{"formula": "Tl₃SbTe₃", "sg": "R3m, no. 160", "xc": "r²SCAN+rVV10", "ΔEf [eV/atom]": -0.2}
{"formula": "LiTi₄Si₄", "sg": "Pm, no. 6", "xc": "r2SCAN", "ΔEf [eV/atom]": -0.5}
{"formula": "Sr₂Ga₂I", "sg": "R-3m, no. 166", "xc": "r2SCAN", "ΔEf [eV/atom]": -1.0}
{"formula": "KAuI₂", "sg": "P4/mbm, no. 127", "xc": "PBEsol", "ΔEf [eV/atom]": -0.7}
{"formula": "Na₂Zn(OH)₄", "sg": "P2₁/c, no. 14", "xc": "r2SCAN", "ΔEf [eV/atom]": -1.4}
{"formula": "Sb2O2ICl", "sg": "C2/m", "xc": "r2SCAN", "ΔEf [eV/atom]": -1.1}
{"formula": "CsAu3", "sg": "P6/mmm", "xc": "PBE", "ΔEf [eV/atom]": -0.2}
{"formula": "Na4Au3", "sg": "I-43d", "xc": "PBEsol", "ΔEf [eV/atom]": -0.1}
{"formula": "BaPt₂Sb₂", "sg": "P4/nmm, no. 129", "xc": "r²SCAN+rVV10", "ΔEf [eV/atom]": -0.9}
{"formula": "Na₅CN₂", "sg": "P-3m1, no. 164", "xc": "r2SCAN", "ΔEf [eV/atom]": -0.2}
{"formula": "GaSe₂", "sg": "P2₁, no. 4", "xc": "r²SCAN+D4", "ΔEf [eV/atom]": -0.5}
{"formula": "KNaZnPb", "sg": "P2₁/m, no. 11", "xc": "r²SCAN+rVV10", "ΔEf [eV/atom]": -0.2}
{"formula": "Ca₅BiSb₂", "sg": "I4/mcm, no. 140", "xc": "r²SCAN+rVV10", "ΔEf [eV/atom]": -1.0}
{"formula": "Li₂ThCl₆", "sg": "C2/m, no. 12", "xc": "r²SCAN+rVV10", "ΔEf [eV/atom]": -2.3}
{"formula": "LaNiCu₄", "sg": "P-6m2, no. 187", "xc": "r2SCAN", "ΔEf [eV/atom]": -0.2, "experiment": "LaNiCu4 (P6/mmm): formation enthalpy = -93.3 kJ/mol (298 K)"}
{"formula": "Na2SnP2", "sg": "Cmc21", "xc": "r²SCAN+rVV10", "ΔEf [eV/atom]": -0.4}